the third transition state in the aqueous oxidation of the In-P bond of In(OH)2(H2O)-PH2 (a cluster model of InP) by H2O2, 2 further explicit waters, etchant at 1 mol/L, multistep oxidation; at this point: 2 H transfers | B3LYP-D4/C-PCM | interatomic distance r(In-P) for the bond to the departing group 2.549 angstrom | imaginary frequency (absolute value) 744 cm-1